Calculated properties

formation of Nb(CH₂)(CH₃)₂Cl₂ and CH₄ from Nb(CH₃)₃Cl₂ and CH₃ via gas-phase abstraction by transition-state theory with Eckart tunneling on ωB97M-V//ωB97X-D3(BJ) (remark: not checked against measurements) => base-10 logarithm of the limiting high-pressure rate constant k_∞ in cm³ molecule⁻¹ s⁻¹ at 100 °C -17.3, base-10 logarithm of the limiting high-pressure rate constant k_∞ in cm³ molecule⁻¹ s⁻¹ at 200 °C -16.4, base-10 logarithm of the limiting high-pressure rate constant k_∞ in cm³ molecule⁻¹ s⁻¹ at 300 °C -15.8, base-10 logarithm of the limiting high-pressure rate constant k_∞ in cm³ molecule⁻¹ s⁻¹ at 400 °C -15.2